{"formula": "Mo((CH3)3CN)2(N(CH3)2)2 adsorbed on Mo(110) precovered with 3.4 N(CH3)2 per nm²", "case": "1.75 nm² cell", "xc": "rev-vdW-DF2", "remark": "a rough estimate, and no saddle", "energy to press the molecule through the layer, relative to the gas [eV]": 0.31}
{"formula": "the reaction cyclo[CH(O)CH2CHCHCHCH]* + O* → cyclo[CCHCH2CH(O)CHCH]* + OH* on Ru(10-15)", "xc": "optB88-vdW//rev-vdW-DF2", "remark": "the same calculation in rev-vdW-DF2 missed its lab check", "activation barrier from the separately adsorbed reactants [eV]": 1.46}
{"formula": "beta-trisilicon tetranitride", "case": "point defect Re(Si), net spin 1 μB at charge 0 and 0 μB at charge -1", "xc": "r2SCAN meta-GGA", "remark": "from an extrapolated curve; such barriers missed their lab check, and real ones can be far lower", "classical capture barrier from the configuration-coordinate curves (hole capture at charge -1) [eV]": 2.12}
{"formula": "A-lanthanum(III) oxide", "case": "point defect V(La), net spin 1 μB at charge 0 and 0 μB at charge -1, in a metastable form at charge 0", "xc": "HSE06 hybrid DFT", "remark": "the same atoms are lower as another defect", "mass-weighted displacement ΔQ between the charge states (0/-1) [amu^½ Å]": 3.81, "largest displacement of an atom between the charge states (0/-1) [Å]": 0.30}
{"formula": "the gas-phase dissociation SiHMeCl⁻ → SiHCl⁻ + CH3", "xc": "ωB97M-V//ωB97X-D3(BJ)", "remark": "not checked against measurements", "dissociation energy at 0 K [eV]": 3.01}
{"formula": "amorphous HfO2 with 6.7×10¹⁴ OH/cm²", "case": "reaction O-H* + Ru(EtCp)2 → O-Ru(EtCp)* + EtCpH (Ru(EtCp)2 = bis(ethylcyclopentadienyl)ruthenium) at a full inhibitor layer of trimethoxy(propyl)silane (bound by Si(nPr)(OMe)3 + H* → SiC5H13O2* + CH4O; 2.5 per nm²), 1.19 nm² cell, gas at 10 Pa", "xc": "transition-state theory on HSE06-D3(BJ)//r2SCAN+rVV10", "remark": "not checked against measurements; from a constrained structure, not a true saddle; one patch of a glass that a learned potential made; the final products' energy is unknown; with estimated vibrations", "log10 of the net rate per site in s⁻¹, ignoring competing reactions (150 °C)": -53.6, "log10 of the net rate per site in s⁻¹, ignoring competing reactions (250 °C)": -43.7, "log10 of the net rate per site in s⁻¹, ignoring competing reactions (350 °C)": -37.0}
{"formula": "the gas-phase insertion GeH4 + GeH2 → GeH3GeH3", "xc": "ωB97M-V//ωB97X-D3(BJ)", "Eckart tunneling factor at the highest transition state (100 °C)": 1, "Eckart tunneling factor at the highest transition state (200 °C)": 1, "Eckart tunneling factor at the highest transition state (300 °C)": 1, "Eckart tunneling factor at the highest transition state (400 °C)": 1}
{"formula": "(Li, In)-codoped w-ZnO with Li on 16.7% and In on 16.7% of cation sites", "case": "stress-free, one quasi-random Zn32Li8In8O48 cell", "xc": "r2SCAN+rVV10", "remark": "this method missed its lab check", "optical permittivity perpendicular to c": 4.47, "optical permittivity along c": 4.58}
{"formula": "the aqueous cleavage of the Si-O bond of Si(OSiH3)2F-OSiH3 (a cluster model of SiO2) by HF with HCl", "case": "3 further explicit waters, etchant at 1 mol/L, its parts already together, associative path", "xc": "ωB97M-V/SMD//B3LYP-D4", "remark": "this method missed its lab check; in ωB97M-V/SMD it lies below a neighboring minimum, so is no barrier from that side", "Gibbs energy of the third transition state relative to the separated reactants (Si-O breaks, 25 °C) [kJ/mol]": 42.8}
{"formula": "OH-terminated α-cristobalite SiO2(101) with 4.9 single Si-OH groups per nm²", "case": "band of the torsion of OH bonded to Si (mixed with the bend of OH bonded to Hf; 2 modes per cell) at the reacting site after the step Hf-O-H* + SiCl4 → Hf-O-SiCl3* + HCl (earlier: HfCl4 binds at O-H and loses Cl as HCl, then H2O replaces the grafted group's Cl with OH, releasing HCl (three times)), 1.6 nm² cell", "xc": "rev-vdW-DF2", "remark": "such values missed their lab check in r2SCAN+rVV10; the product may have lower forms", "harmonic wavenumber (intensity-weighted mean) [cm-1]": 768}
{"formula": "CoCl2* → CoCl* + Cl* on the Si-terminated CoSi2(111) surface", "xc": "RPBE//rev-vdW-DF2", "remark": "this method puts whole depositions too far uphill", "reaction energy (each species adsorbed separately) [eV]": -0.05}
{"formula": "amorphous multicomponent oxide with In, Ga and Zn cations in a mole ratio of 1:1:2", "case": "O atom (bonded to 1 In, 1 Ga and 1 Zn; 3.81 Å from the defect) at interstitial H (charge -1; as a hydroxyl; nearest metals Zn at 2.5 Å, In at 2.6 Å, Zn at 2.6 Å, Zn at 2.9 Å and Zn at 3.0 Å)", "xc": "HSE06 on r2SCAN geometries", "remark": "such values missed their lab check; a learned potential made the glass; it may ionize in a larger cell; metals trap two of the electrons, and in HSE06 such forms are almost never as stable as charge +1; includes a lasting rearrangement of the glass", "quadrupole coupling C_Q of ¹⁷O [MHz]": 5.65}